{"compound": "Cs2Be2BrCl5", "space_group": "Cm", "method": "optPBE-vdW", "cell volume per atom [Å³/atom]": 29.4}
{"compound": "tetragonal BGa2P3", "space_group": "I-4m2", "method": "LAK", "cell volume per atom [Å³/atom]": 17.7}